Simulation summary

MgAgAs-type TiPtGe, (110) in-plane biaxial strain of -3% by hybrid DFT (HSE06) -> calculated smallest direct gap 2.407 eV
Ti2N2S in P-3m1, on the lattice of Hf2N2S by HLE17 -> calculated band gap 0.00 eV